At the r2SCAN+rVV10 with HSE06 band edges level, the BaNbO$_3$(111) (Pm$\bar{3}$m)/GaF$_3$(0001) (R$\bar{3}$c) contact, lattice match 2 (remark: this method failed a lab check: a barrier's change between two metals on one substrate) shows an electron barrier of 1.02 eV and a hole barrier of 6.74 eV.
According to r²SCAN, V$_2$W$_2$Ru in I4/mmm has an energy of formation of -0.19 eV per atom.